Computed values

GaMnZrC (P-6m2, no. 187)
functional: AM05
magnetization M: 0.31 μB per atom

CoRuTiSc (P4mm, no. 99)
functional: GGA-PBEsol
magnetization M: 0.04 μB per atom

Fe₂B (I4/mcm, no. 140)
functional: r²SCAN
magnetization M: 1.47 μB per atom
observed: saturation moment per atom 1.28 μB (Al2Cu type, bulk magnetic measurements)

LaTaFeSn2 (Cmmm), 2 + 2 superlattice
functional: r²SCAN
magnetization M: 0.57 μB per atom